Simulation summary

Crystal & Symmetry & System & Theory & Remark & Result \\
\hline
LiAlW2O8 & P2 & - & mBJ & doubtful & hole effective mass (harmonic mean over directions) 3.040 m_0 \\
Mo$_2$S$_3$Se & P$\bar{3}$m1, #164 & +2% biaxial strain in the (0001) plane & DFT (LDA) & - & hole effective mass (harmonic mean over directions) 0.677 m_0; E(ε) − E(0) 12.15 meV atom⁻¹; mean in-plane stress σ$_∥$ (positive = tensile) 5.264 GPa \\